gaseous SnF3(OH) (name: trifluoro(hydroxo)tin) was studied in binary-encounter-Bethe (BEB) theory on G0W0 levels//ωB97X-D3(BJ) (remark: not checked against measurements), where its ⟨σ_ion v⟩ for Maxwellian electrons at kT_e = 2 eV equals 2.8e-17 m³/s, its ⟨σ_ion v⟩ for Maxwellian electrons at kT_e = 3 eV equals 4.5e-16 m³/s, its ⟨σ_ion v⟩ for Maxwellian electrons at kT_e = 5 eV equals 4.9e-15 m³/s and its ⟨σ_ion v⟩ for Maxwellian electrons at kT_e = 10 eV equals 3.8e-14 m³/s. Within optB88-vdW//rev-vdW-DF2, CH3CCHC_ads → CH2CCHC_ads + H_ads on aluminum-terminated Ni2Al3(10-11) (remark: not checked against measurements) is found to have an energy change of the surface reaction, each species adsorbed on its own of 0.17 eV. Within DD-PBE0 on HSE06 geometries, N on O's site next to Sr on Hf's site in HfO2 (Pca21) (charge 0, spin 1/2, on the O site with 3 Hf at a mean 2.10 Å, about C1 symmetry, nucleus: Sr with 7 O at 2.34 to 2.92 Å and 1 N at 2.71 Å, part of the defect, 2.71 Å from the atom with the most spin) (remark: the electron may be partly the host's own) is found to have a ⁸⁷Sr quadrupolar coupling constant CQ of 84.9 MHz and a net spin within the atom's Voronoi cell of 0.002 electrons. Within rev-vdW-DF2//r2SCAN+rVV10, aniline adsorbed on hydroxylated monoclinic ZrO2(001), with 7.5 bridging OH per nm² (coverage 0.93 per nm², intact) (remark: not checked against measurements) is found to have a binding energy to the surface (negative if bound) of -1.06 eV. Ce on Mg's site in MgO (Fm-3m) (charge +2) was studied in HSE06 (partly with r2SCAN force constants) + T-matrix (remark: not checked against measurements; the defect's scattering is probably a little low; a charged defect's resonance can depend on the cell's size), where its lowest resonant phonon-scattering frequency, sharp or broad, from the scattering phase shifts equals 4.2 THz. Mo incorporated on the Al sublattice in rhombohedral AlLaO3 was studied in HSE06, where its emission FWHM at 300 K for electron capture in charge state +2 equals 0.73 eV. Within r2SCAN molecular dynamics, a lattice Si atom given an initial recoil energy in CSi (P6_3mc) (4H phase, 192-atom simulation cell at 0 K, primary knock-on atom at one of the nonequivalent lattice sites with 4 carbon neighbours, launched roughly 3° from [0001] and 3° from head-on with a bonded atom, its line of flight missing the carbon atom 1.9 Å ahead by 0.1 Å) is found to have a maximum PKA displacement at a recoil energy of 11.9 eV of 0.79 Å, a maximum PKA displacement at a recoil energy of 14.3 eV of 1.10 Å, a maximum PKA displacement at a recoil energy of 17.2 eV of 1.24 Å, a maximum PKA displacement at a recoil energy of 20.6 eV of 1.33 Å, a maximum PKA displacement at a recoil energy of 24.8 eV of 1.38 Å and a maximum PKA displacement at a recoil energy of 29.7 eV of 1.32 Å. Within DD-r2SCAN, Cd incorporated on the Ga sublattice neighboring Ca incorporated on the Ga sublattice in hexagonal GaN (N↑ − N↓ equivalent to 0 μB at q = 0 and 1 μB at q = -1) (remark: the spin is unsure; may be a broken-symmetry spin state; from an extrapolated curve; such values missed their lab check) is found to have a Franck–Condon energy EFC in final charge state 0, from the ground-state geometry of initial charge state -1 of 0.51 eV and a Huang–Rhys factor for lattice relaxation after the charge-state change -1 → 0, evaluated in charge state 0 of 14. An O atom (neighbours Zn at 1.87 Å (which has 3 O), Zn at 1.96 Å (4 O), Zn at 1.97 Å (5 O), In at 2.26 Å (5 O); 2.96 Å from the defect) at an O vacancy (charge +2; the missing O was bonded to 1 Ga and 2 Zn; nearest metals Zn at 2.4 Å, Zn at 2.5 Å, Ga at 3.0 Å, Zn at 3.1 Å and Ga at 3.3 Å) in amorphous oxide with a metal composition of In:Ga:Zn = 1:1:2 (1 eV broadening, energies calibrated against the measured ZnO peak) was studied in LAK with a full core hole on r2SCAN geometries (remark: not checked against measurements; a learned potential made the glass), where its O K-edge absorption cross section at the 1st of 3 peaks equals 0.97 Mb, its σ_peak (O K-edge, 2nd of 3 peaks) equals 0.48 Mb and its σ_abs at the 3rd of 3 O K-edge peaks equals 0.57 Mb. Within binary-encounter-Bethe (BEB) theory on G0W0 levels//ωB97X-D3(BJ), gaseous RuHF (name: fluorohydridoruthenium) (remark: not checked against measurements; a ground state's spin is unsure) is found to have a σ_ion (total, electron impact, 10 eV) of 0.0197 Å², a σ_ion (total, electron impact, 12 eV) of 0.300 Å², a σ_ion (total, electron impact, 15 eV) of 1.16 Å², a σ_ion (total, electron impact, 20 eV) of 2.78 Å², a σ_ion (total, electron impact, 30 eV) of 4.88 Å² and a σ_ion (total, electron impact, 50 eV) of 6.61 Å². A Ga atom (bonded to 4 O; to 5 O without the defect; 1.85 Å from the defect) at an O vacancy (charge 0; the missing O was bonded to 2 Ga and 2 Zn; nearest metals Zn at 1.6 Å, Zn at 1.6 Å, Ga at 1.9 Å, Ga at 2.5 Å and Ga at 3.5 Å) in amorphous Ga-Zn oxide (Ga:Zn = 2:1) was studied in HSE06 on r2SCAN geometries (remark: such values missed their lab check; a learned potential made the glass), where its ⁷¹Ga quadrupole coupling constant (C_Q) equals -29.0 MHz. Within r2SCAN on r2SCAN+rVV10 geometries, intact adsorbed hexafluoroacetylacetone (enol) on bare β-Ga2O3 (010) surface (adsorbed at a surface density of 0.73 × 10¹⁴ per cm²) (remark: the surface is metastable, as it has a lower form; at best metastable, as a reacted form is lower; a bond of the surface opens) is found to have a vacuum-level shift upon adsorption (vs. the adsorbate-free surface) of -0.20 eV. Within CCSD(T)//ωB97X-D3(BJ), the removal of SiH3O from gaseous GeCl3(OSiH3) to leave GeCl3 (remark: not checked against measurements) is found to have a 0 K bond dissociation energy of 4.53 eV. A C atom (in C12H15Ru; bonded to H, 2 C and Ru; one of 7 alike) of reacted (benzene)(1,3-cyclohexadiene)ruthenium (turned into C12H15Ru (with H from the slab, on Si)) on Si0.5Ge0.5(100)-(2×1) with the dangling bond of every dimer atom saturated by one H (adsorbed at a surface density of 0.82 × 10¹⁴ per cm²) was studied in PBEsol ΔSCF on r2SCAN+rVV10 geometries (remark: not checked against measurements; one random arrangement of the alloy; other products may be lower), where its core-level C 1s binding-energy shift (relative to C bonded to H, 2 C and Ru in gaseous Ru(C6H6)(chd), a weighted mean over 10 such atoms) equals -0.56 eV. Within ωB97M-V//ωB97X-D3(BJ), the gas-phase dissociative ionization e⁻ + Sn(NMe2)3 → Sn(NMe2)2 + NMe2⁺ (rearranged) + 2 e⁻ (remark: not checked against measurements) is found to have a thermodynamic threshold (T = 0 K) of 6.54 eV. A Si atom (bonded to 3 O at 1.62 to 1.65 Å and 1 Si at 2.41 Å; 1.3 Å from the defect's centre; 3.6 Å into the amorphous SiO2 from the interface) at an O vacancy (charge 0; 4.3 Å into the amorphous SiO2 from the interface) in a stack of SiO2-on-GaN heterostructure with (1-100) substrate orientation was studied in PBEsol ΔSCF on HSE06 geometries (remark: atoms' shifts narrowly missed their lab check; one small model of the interface; the frozen core made Si's shifts 12% too large in test molecules), where its ΔBE (Si 2p, same atom, with defect minus without) equals -0.67 eV, its contribution of initial-state effects to the silicon 2p XPS shift compared with the same atom without the defect equals -0.26 eV and its core-hole screening contribution to the Si 2p shift with respect to the same atom in the absence of the defect equals -0.41 eV. The reaction Al(dmae)2* + F* + Hdmae(g) → Al(dmae)3* + HF(g) (dmae = 2-dimethylaminoethoxide) at a top Al atom (originally bonded to 5 F) on α-AlF3(01-12) at its fivefold site (1.92 nm² cell) was studied in RPBE//r2SCAN+rVV10 (remark: not checked against measurements; a state may be metastable; crowded by its periodic images), where its reaction energy ΔE for taking up the ligand equals 1.89 eV. Within r2SCAN on HSE06 geometries, La incorporated on the Al sublattice neighboring Ga incorporated on the Al sublattice in corundum (Al2O3) (charge -1, spin 1/2, about C1 symmetry, nucleus: O with 2 Al at 1.79 to 1.90 Å, 1 Ga at 2.12 Å and 1 La at 2.13 Å, 2.12 Å from the atom with the most spin) (remark: this charge is never the stable one) is found to have a ¹⁷O CQ of 3.71 MHz and a net spin within the atom's Voronoi cell of 0.044 electrons. Within r2SCAN+rVV10, S-covered ZrN(100) at a coverage of 2.4 S atoms/nm², starting from the clean surface (surface unit cell of 0.84 nm²) is found to have a work function of 4.77 eV and a work function change relative to the unmodified surface of 2.49 eV. The Fe interstitial in diamond-cubic Ge (Fd-3m) (at the measured lattice, charge +1, spin 3/2, about C3v symmetry, nucleus: Ge with 4 Ge at 2.43 to 2.49 Å and 1 Fe at 2.57 Å, 2.57 Å from the atom with the most spin) was studied in HSE06 (remark: the isotropic part lacks core polarization), where its isotropic ⁷³Ge hyperfine constant equals 0.97 MHz and its ⁷³Ge anisotropic hf coupling A_aniso (A∥ = A_iso + 2A_aniso) equals 0.43 MHz. Within HSE06 on r2SCAN geometries, a Zn atom (bonded to 4 O; 3.40 Å from the defect) at an O vacancy (charge +2; the missing O was bonded to 2 Ga and 1 Zn; nearest metals Ga at 1.9 Å, Zn at 2.0 Å, Ga at 2.7 Å, Ga at 3.3 Å and Zn at 3.4 Å) in amorphous gallium zinc oxide with an atomic Ga:Zn ratio of 1:1 (remark: such values missed their lab check; a learned potential made the glass) is found to have a QCC C_Q for Zn-67 of -23.7 MHz. Within HSE06 on r2SCAN geometries, an O atom (neighbours Zn at 2.00 Å (which has 3 O), In at 2.14 Å (5 O), In at 2.22 Å (5 O), Zn at 2.23 Å (5 O), Zn at 2.24 Å (5 O); 2.85 Å from the defect) at an O vacancy with one H 2.7 Å away (charge 0; as H on metal; the missing O was bonded to 1 In and 3 Zn; the metals nearest to the vacant site are Zn at 1.8 Å, Zn at 1.9 Å, Zn at 1.9 Å, In at 2.6 Å and In at 2.9 Å) in amorphous In-Zn oxide (In:Zn = 1:2) (remark: a learned potential made the glass; it may ionize in a larger cell; this form is never the stable one in HSE06) is found to have a s contribution to the local spin moment in the PAW sphere of 0.005 electrons and an atomic p spin population (PAW sphere) of 0.039 electrons. Al incorporated on the Si sublattice in Pd2Si (P-62m) (lowest of the nonequivalent sites, elemental-reference or zero-vacancy-energy bounds for the rich limits, equilibrium with other compounds disregarded) was studied in RPBE on r2SCAN geometries (remark: not checked against measurements), where its Al impurity formation energy in the Pd-rich limit, referenced to bulk Al equals -2.46 eV and its Al impurity formation energy in the Si-rich limit, referenced to bulk Al equals -0.47 eV. The reaction Zn(CH3CN)* + 2 F* → Zn vacancy + ZnF2(CH3CN)(g) at a top Zn atom (originally bonded to 5 F) on ZnF2 (110) (surface unit cell of 1.65 nm²) was studied in ωB97M-V//r2SCAN+rVV10 (remark: not checked against measurements), where its ΔE_des of the etch product equals 4.46 eV.